Calculated properties

| crystal | symmetry | case | theory | remark | result |
|---|---|---|---|---|---|
| RhSi | Pnma | vacancy-mediated Mo diffusion, substitutional on the Rh site, paired with a Rh vacancy, b < a < c setting | RPBE on r2SCAN geometries | not checked against measurements; an upper bound; activation energies built on it missed their lab check | diffusion barrier along [010] 2.55 eV; upper estimate of the hopping barrier for two-dimensional migration within the (001) plane 2.67 eV; Em (3D), upper bound 3.31 eV; highest transition-state energy among the impurity hops, referenced to the ground-state impurity–vacancy complex 2.55 eV |
| W2N | I41/amd | Co_i diffusion | HSE06 on r2SCAN geometries | not checked against measurements; the host's order may not be its lowest; a lower, disordered structure isn't counted; a hybrid on so coarse a k-mesh is unreliable in a metal | activation energy for migration in three dimensions 1.89 eV |